DFT results

- A-type La2O3, (Vac_O–Si_La) defect complex, defect charge +3, sites: O (6 × La at 2.73 Å) and O (4 × La at 2.37–2.45 Å): r²SCAN (remark: such values missed their lab check, which had only other elements) initial-state La 3d binding-energy shift from the perfect crystal (one atom 2.0 Å from the defect's centre) 0.29 eV, initial-state La 3d binding-energy shift from the perfect crystal (one atom 2.3 Å from the defect's centre) 0.41 eV, initial-state La 3d binding-energy shift from the perfect crystal (one atom 2.9 Å from the defect's centre) 0.19 eV, initial-state La 3d binding-energy shift from the perfect crystal (one atom 3.5 Å from the defect's centre) 0.34 eV, initial-state La 3d binding-energy shift from the perfect crystal (one atom 3.6 Å from the defect's centre) 0.62 eV, initial-state La 3d binding-energy shift from the perfect crystal (one atom 3.9 Å from the defect's centre) 0.55 eV